Computed values

The point defect Ni<sub>V</sub> in HO<sub>2</sub>SrV in P4/mmm (1 out of 8) was studied in r2SCAN-L, where its DOS within ~0.4 eV of E<sub>F</sub> equals 0.332 states/eV per atom, its spin polarisation in the vicinity of the Fermi level equals 77.48 %, its net μ<sub>spin</sub> per cell equals 14.84 μB and its maximum local spin moment equals 1.731 μB.
The (110) surface of V4Mo5 in I4/mmm (19.4 Å film) was studied in PBEsol, where its vacuum work function equals 4.69 eV.
Within PBEsol, a (100)-oriented surface of Cd<sub>2</sub>SeTe in P4/nmm (d<sub>slab</sub> = 4.2 Å) is found to have a surface energy per unit area of 0.34 J/m2.
Within r²SCAN, the neutral point defect Rh<sub>Hf</sub> in Al<sub>3</sub>Hf<sub>3</sub>Rh<sub>2</sub> in P-62m (24-atom supercell) is found to have a mean radial shift ⟨Δr⟩ of the defect's first neighbours (negative if inward) of -0.129 angstrom and a largest host-atom relaxation distance of 0.646 angstrom.
CoN<sub>2</sub>Ti<sub>6</sub>Zn<sub>5</sub> in Cm (closely spaced dopants) was studied in HSE06 (remark: doubtful: it includes the strain energy of another functional's geometry), where its defect–defect interaction energy (negative if attractive) equals -0.453 eV.
Within RS-DDH, the point defect O<sub>N</sub> (1-fold site) in LiN<sub>3</sub> in R-3m (1 out of 24) is found to have a net μ<sub>spin</sub> per cell of 1 μB.
Within HSE06, the (100) surface of Sr8Ag in I4/mmm (13.7 Å film) is found to have a DOS within ~0.2 eV of E<sub>F</sub> of 1.061 states/eV per atom.
Within PBEsol, La<sub>4</sub>ScY<sub>4</sub> in I4/mmm is found to have a bulk elastic modulus of 37 GPa.
Al<sub>2</sub>BaSn<sub>2</sub> in P4/nmm was studied in PET-OMAD-S (machine-learned potential), where its bulk elastic modulus equals 46 GPa.
Fe<sub>3</sub>Ni<sub>2</sub> in Pmna was studied in r²SCAN, where its DOS within ~0.2 eV of E<sub>F</sub> equals 0.664 states/eV per atom, its spin polarisation in the vicinity of the Fermi level equals -60.56 % and its maximum local spin moment equals 2.809 μB. Measurements on Fe0.6Ni0.4 (alloy, Fm-3m) find an ordered moment of 2.44 μB (polycrystal, for Fe, 298 K, disordered, neutron scattering).
Within HSE06, a (010)-oriented surface of CaCd<sub>2</sub>Cs<sub>2</sub>S<sub>4</sub> in C2/m (d<sub>slab</sub> = 6.3 Å) (remark: doubtful: the cell's symmetry or starting geometry may have kept it from a lower structure) is found to have a surface energy per unit area of 0.52 J/m2.
The point defect Si<sub>In</sub> in In<sub>3</sub>Mg<sub>2</sub>Ni<sub>3</sub> in P6<sub>3</sub>/mcm (1 out of 12) was studied in BLYP, where its DOS within ~0.4 eV of E<sub>F</sub> equals 0.383 states/eV per atom.
Within r²SCAN, a (11-20)-oriented surface of Al<sub>2</sub>CuHf<sub>2</sub>Ni<sub>3</sub> in P3m1 (d<sub>slab</sub> = 8.2 Å) is found to have a mean nearest-neighbour distance of 2.451 angstrom, a slab thickness d between the centres of the outermost atoms of 6.222 angstrom and a shortest interatomic distance of 2.344 angstrom.
Within HSE06, the point defect Be<sub>As</sub> in AsTa in I4<sub>1</sub>md (1 out of 18) is found to have a computed HOMO-LUMO energy gap ΔE<sub>HL</sub> of 0.000 eV.
Within PBEsol, Ba3NF3 in P21/m is found to have a m<sub>e</sub>* of 0.67 m₀.
The point defect Ag<sub>Mg</sub> in CdMgSe<sub>4</sub>Zn<sub>2</sub> in I-42m (1 out of 5) was studied in r²SCAN, where its computed HOMO-LUMO energy gap ΔE<sub>HL</sub> equals 0.000 eV.